reaction Rh(hfac)(CO)2* → Rh(hfac)(CO)* + CO* on Rh(211) precovered with 5.6 CO per nm², 1.78 nm² cell, hfac: hexafluoroacetylacetonate by harmonic transition-state theory on RPBE//rev-vdW-DF2 (remark: may be too fast, as any rise to the separated fragments isn't counted) → log10(sr) at 300 °C, with sr the reactive sticking coefficient without blocking by the layer -24.0
the reaction Mo(C6H6)(CO)3* → Mo(cyclo[CCHCHCHCHCH])(CO)3* + H* on Mo(110) precovered with 11.4 O per nm², 1.75 nm² cell by harmonic transition-state theory on r2SCAN+rVV10//rev-vdW-DF2 (remark: the same calculation in rev-vdW-DF2 missed its lab check on clean surfaces' barriers; the layer has a lower arrangement that the search missed; the layer rearranges into a higher form than its reference, and a lower one may exist; any barrier to entering the layer is left out) → log10(sr) at 300 °C, with sr the reactive sticking coefficient without blocking by the layer -2.5
the reaction HI* → H* + I* on Ru(0001) precovered with 11.8 F per nm², 1.02 nm² cell by harmonic transition-state theory on r2SCAN+rVV10//rev-vdW-DF2 (remark: the same calculation in rev-vdW-DF2 missed its lab check on clean surfaces' barriers; any barrier to entering the layer is left out) → log10(sr) at 300 °C, with sr the reactive sticking coefficient without blocking by the layer -1.2
Ir(111) surface step CH₃CH₂OH(a) → CH₃CHOH(a) + H(a) (1.9 MeCp/nm² preadsorbed), slab area 1.61 × 10⁻¹⁴ cm² per cell by harmonic transition-state theory on r2SCAN+rVV10//rev-vdW-DF2 (remark: the same calculation in rev-vdW-DF2 missed its lab check on clean surfaces' barriers; any barrier to entering the layer is left out) → log10(sr) at 300 °C, with sr the reactive sticking coefficient without blocking by the layer -1.7